First-principles data

AlN (P63mc), wurtzite structure, in compression along [2-1-10], other stresses relaxed / r2SCAN (remark: past the first instability in r2SCAN) / minimum phonon frequency over q-points commensurate with a small supercell at a compressive strain of 14% (excluding acoustic modes at Γ, imaginary given as negative) 3.93 THz
orthorhombic dinickel silicide (Ni₂Si) (Pnma), Co₂Si structure with b < a < c, sheared on the (101) plane in the [010] direction, remaining stresses relaxed to zero / r2SCAN / lowest zone-center optical phonon frequency at 17.5% shear strain (negative if imaginary) 2.53 THz
cubic platinum dialuminide (PtAl₂) (Fm3̄m), cubic fluorite phase, [210] tensile loading, zero lateral and shear stresses / r2SCAN / lowest phonon frequency at 7.5% tensile strain (small-supercell wavevectors, translational modes excluded, negative if imaginary) 1.30 THz
Cu (Fm-3m), in shear on (110) along [001], other stresses relaxed / r2SCAN (remark: past the first instability in r2SCAN) / minimum phonon frequency over q-points commensurate with a small supercell at a shear strain of 17.5% (excluding acoustic modes at Γ, imaginary given as negative) 1.22 THz
cubic ruthenium monosilicide (RuSi) (Pm3̄m), shear plane (110), shear direction [001], remaining stresses zero / r2SCAN / minimum phonon frequency over q-points commensurate with a small supercell at a shear strain of 7% (excluding acoustic modes at Γ, imaginary given as negative) 3.41 THz / minimum phonon frequency over q-points commensurate with a small supercell at a shear strain of 10.5% (excluding acoustic modes at Γ, imaginary given as negative) 1.79 THz
hexagonal titanium diboride (TiB₂) (P6/mmm), AlB₂-type, uniaxial tension along [21̄1̄0], other stress components relaxed / r2SCAN / lowest phonon frequency at 15% tensile strain (small-supercell wavevectors, translational modes excluded, negative if imaginary) 5.66 THz / lowest phonon frequency at 17.5% tensile strain (small-supercell wavevectors, translational modes excluded, negative if imaginary) 4.90 THz
BAs (F-43m), in hydrostatic tension / r2SCAN / lowest phonon frequency at 12% mean linear strain (small-supercell wavevectors, translational modes excluded, negative if imaginary) 4.36 THz
orthorhombic titanium disilicide (TiSi₂) (Cmcm), C49 structure with a < c < b, stretched along [100] under uniaxial stress / r2SCAN / lowest phonon frequency at 10% tensile strain (small-supercell wavevectors, translational modes excluded, negative if imaginary) 3.54 THz / lowest phonon frequency at 12.5% tensile strain (small-supercell wavevectors, translational modes excluded, negative if imaginary) 2.17 THz